DFT results

Task: estimate the r2SCAN-L result for NbWSi₂C₄ (space group P3m1).
Answer: energy of formation 0.07 eV per atom